single-layer MoS<sub>2</sub> with an amorphous SiO<sub>2</sub> overlayer, O atom (bonded to 3 Si at 1.76 to 1.78 Å; 5.0 Å from the defect's centre; 5.9 Å into the amorphous SiO2 from the interface) at an O vacancy (charge +2; 2.7 Å into the amorphous SiO2 from the interface) in a stack by r2SCAN ΔSCF on HSE06+D3(BJ) geometries (remark: atoms' shifts narrowly missed their lab check; one small model of the interface; atoms move off their sites; not converged with the cell's size) -> defect-induced shift in the O 1s binding energy of the same atom 3.41 eV